Simulation summary

## orthorhombic MnHf4N2 (Cmcm)
r²SCAN results
B0: 176 GPa

## PbZr2O2 (I4/mmm)
r2SCAN+rVV10 results
B0: 138 GPa

## triclinic Nb4CrCu8Y3Sr8O32 (P1)
r2SCAN+U results
B0: 134 GPa

## tetragonal Mg6LaGe2 (P4/mmm)
r²SCAN results
B0: 52 GPa